{"formula": "amorphous SiO2 surface with an OH density of 4.1 nm⁻²", "case": "reaction OH* + benzotriazole → C6H4N3* + H2O, surface cell area 1.45 nm²", "xc": "rev-vdW-DF2//r²SCAN+rVV10", "remark": "not checked against measurements; one patch of a glass that a learned potential made; the slab has a lower form", "energy of the adsorbed products relative to the separated reactants [eV]": -0.42, "ΔE, separated reactants → separated products [eV]": 0.13, "byproduct desorption energy, E_des [eV]": 0.55}